Computed values

compound & system & method & remark & result \\
\hline
Ti(OMe)4 adsorbed on hydroxylated α-Al2O3(0001), with 15.3 bridging OH per nm² & coverage 0.73 per nm², intact & rev-vdW-DF2//r2SCAN+rVV10 & not checked against measurements; counts from the monomer, though the vapour can be largely dimers & adsorption energy E_ads (negative = exothermic) -1.18 eV \\
SiF3N(CH3)2 adsorbed on Mo/Si-terminated tetragonal MoSi2(110) & - & RPBE//rev-vdW-DF2 & the same calculation in rev-vdW-DF2 missed its lab check & E_ads (negative if bound) 0.40 eV; E_form relative to CH4, NH3, SiH4, HF and H2 gases -1.24 eV \\
HI adsorbed on Si-terminated MnP-type RhSi(011) (axes b < a < c) & - & optB88-vdW//rev-vdW-DF2 & the same calculation in rev-vdW-DF2 missed its lab check; some starts fell apart, so it may be short-lived & E_ads (negative if bound) -0.50 eV \\
GaEt3 adsorbed on dried amorphous SiO2, with strained, exposed Si and 1.4 free OH per nm² & coverage 0.69 per nm², intact & HSE06-D3//r2SCAN+rVV10 & the same calculation in r2SCAN+rVV10 missed its lab check; one small patch, and a learned potential made the glass; the surface is metastable, as it has a lower form; at best metastable, as a reacted form is lower in r2SCAN+rVV10 & adsorption energy E_ads (negative = exothermic) -0.99 eV \\
CH3CH(CH3)OH adsorbed on the Rh(111) surface precovered with 3.0 × 10^14 PF3/cm² & 1.01 nm² cell & RPBE//rev-vdW-DF2 & the same calculation in rev-vdW-DF2 missed its lab check on clean surfaces & E_ads (negative if bound) 0.09 eV; E_ads − E_ads(clean surface), positive if weaker 0.03 eV \\
MoOBr3 on Mo(110) & - & RPBE//rev-vdW-DF2 & the same calculation in rev-vdW-DF2 missed its lab check & E_ads (negative if bound) -3.70 eV; ΔEf [Mo(s), HBr(g), H2O(g), H2(g) reference] -4.61 eV \\
HCHO/TiN(100) with mixed N/Ti termination & - & rev-vdW-DF2 & this method missed its lab check & E_ads (negative if bound) -1.28 eV; E_form (ref. CH4(g), H2O(g), H2(g)) 1.06 eV \\
Ru(Me-amd)2(CO)2 adsorbed on Ru(10-15) precovered with 5.9 CO per nm² & 1.69 nm² cell, Me-amd: N,N'-dimethylacetamidinate & r2SCAN+rVV10//rev-vdW-DF2 & the same calculation in rev-vdW-DF2 missed its lab check on clean surfaces & E_ads (negative if bound) -6.19 eV \\
Co(tmeda)Cl2 adsorbed on Co/Si-terminated CoSi(100) & tmeda: tetramethylethylenediamine & rev-vdW-DF2 & this method missed its lab check & E_ads (negative if bound) -3.72 eV; formation energy relative to Co(s), CH4(g), NH3(g), HCl(g) and H2(g) 1.43 eV \\
Ta(NtBu)(NEt2)3 adsorbed on a free monolayer of MoS2 & coverage 0.72 per nm², intact & ωB97M-V//r2SCAN+rVV10 & not checked against measurements & adsorption energy E_ads (negative = exothermic) -1.26 eV \\
SiH2(NHtBu)2 adsorbed on Ge(100)-(2×1), with one Cl on each dimer atom & coverage 0.39 per nm², intact & rev-vdW-DF2//r2SCAN+rVV10 & not checked against measurements & adsorption energy E_ads (negative = exothermic) -0.45 eV \\
additional F adatom on Ir(211) already carrying 14.6 F atoms/nm² & 1.09 nm² cell & rev-vdW-DF2 & this method missed its lab check on clean surfaces; the layer rearranges into a higher form than its reference, and a lower one may exist; the layer has a lower arrangement that the search missed & E_ads (negative if bound) -2.83 eV; E_ads − E_ads(clean surface), positive if weaker 1.42 eV \\
MoCl5 on hydroxylated m-HfO2 (-111) with 2.3 on-top OH, 2.3 bridging OH and 2.3 co-adsorbed H2O molecules per nm² & coverage 0.76 per nm², intact & r2SCAN+rVV10 & not checked against measurements; partly dissociated, with a bond stretched by over 18%; a bond of the surface opens & adsorption energy E_ads (negative = exothermic) -3.18 eV \\
adsorbed NbCl5 on hydroxylated anatase-TiO2(001), 4.7 terminal OH/nm² & coverage 0.78 per nm², intact & rev-vdW-DF2//r2SCAN+rVV10 & not checked against measurements; the real surface's reconstruction is left out & adsorption energy E_ads (negative = exothermic) -1.17 eV \\
SiH3(NMe2) adsorbed on Si(100)-(2×1), with one OH and one H on each dimer, and every OH on the same side of the row & coverage 0.85 per nm², intact & RPBE-D3//r2SCAN+rVV10 & not checked against measurements & adsorption energy E_ads (negative = exothermic) -0.55 eV \\
SiCl4 adsorbate on hexagonal La2O3(0001) bearing 10.0 OH per nm² from hydroxylation & coverage 0.83 per nm², intact & RPA@PBEsol//r2SCAN+rVV10 & not checked against measurements; one of several forms of this termination; the surface is metastable, as it has a lower form; at best metastable, as a reacted form is lower in r2SCAN+rVV10; a bond of the surface opens & adsorption energy E_ads (negative = exothermic) -2.16 eV \\
Ni(CO)4 adsorption complex on clean Cu(111) & coverage 1.14 per nm², intact & rev-vdW-DF2 & the same calculation in r2SCAN+rVV10 missed its lab check & adsorption energy E_ads (negative = exothermic) -0.75 eV \\
Ru(dmbd)(CO)3 adsorbed on Al-terminated RuAl(100) precovered with 14.9 Al per nm² & 1.61 nm² cell, dmbd: 2,3-dimethylbutadiene & RPBE//rev-vdW-DF2 & the same calculation in rev-vdW-DF2 missed its lab check on clean surfaces; an adsorbed state may be short-lived; the layer is metastable & E_ads (negative if bound) 1.26 eV; E_ads − E_ads(clean surface), positive if weaker 1.01 eV \\
MeSO3H adsorbed on Si0.5Ge0.5(100)-(2×1), with one H on each dimer atom & coverage 0.82 per nm², intact & rev-vdW-DF2//r2SCAN+rVV10 & not checked against measurements; one random arrangement of the alloy & adsorption energy E_ads (negative = exothermic) -0.40 eV \\
MeOH adsorbed on β-Si3N4(0001) with 6.0 NH2 and 6.0 NH per nm² & coverage 0.67 per nm², intact & RPA+rSE@PBEsol//r2SCAN+rVV10 & not checked against measurements & adsorption energy E_ads (negative = exothermic) -0.49 eV \\
ZnCl2 adsorbed on hydroxylated wurtzite ZnO(10-10), with 3.0 terminal OH, 3.0 bridging OH and 3.0 H2O per nm² & coverage 0.75 per nm², intact & HSE06-D3//r2SCAN+rVV10 & not checked against measurements; a bond of the surface opens & adsorption energy E_ads (negative = exothermic) -2.21 eV \\
NiCp(NO) adsorbed on Ni(111) & - & rev-vdW-DF2 & this method missed its lab check & E_ads (negative if bound) -2.17 eV; formation energy relative to Ni(s), CH4(g), NH3(g), H2O(g) and H2(g) 7.02 eV \\
NH3 adsorbed on AlN(0001), with NH2 on three in four of the top Al atoms and NH3 on the rest & coverage 1.00 per nm², intact & ωB97M-V//r2SCAN+rVV10 & not checked against measurements; the slab has an unscreened polarization field & adsorption energy E_ads (negative = exothermic) -0.24 eV \\
SiH3Cl adsorbate on the Si termination of HfSi(210) (axis convention b < c < a) & - & r2SCAN+rVV10//rev-vdW-DF2 & the same calculation in rev-vdW-DF2 missed its lab check & E_ads (negative if bound) -1.66 eV; E_form (ref. SiH4(g), HCl(g), H2(g)) -2.45 eV \\